DFT (r2SCAN) gives Be1 Mg1 P4 Si1 Sn1 (I-4, No. 82) a calculated Eg (direct) of 1.715 eV.
PET-MAD-S 1.6 (machine-learned potential) predicts that B7 Bi3 P2 Sb2 (R3m, No. 160) has a lowest ω_opt(Γ) (< 0 if imaginary) of 42.48 cm^-1.
DFT (LDA) predicts that Cd3 Ga1 In2 P3 Se3 (Cm, No. 8) (at 1 GPa) has a V/N of 25 Å3/atom.
PET-OMAD-S+D3(BJ) (machine-learned potential) predicts that In2 Mg1 O6 Sn1 (R3, No. 146) (-0.5% [1-100] uniaxial strain) has a strain energy Es of 0.192 meV per atom and a σ (uniaxial, tension positive) of -1.037 GPa.